Compound & Symmetry & Method & Result \\
\hline
orthorhombic ScPtGe & Pnma, #62 & DFT (r2SCAN) & shear modulus 54 GPa; Young's modulus 144 GPa \\
cubic Mn$_{3}$AlC & Pm$\bar{3}$m, #221 & DFT (r2SCAN) & bulk modulus 118 GPa \\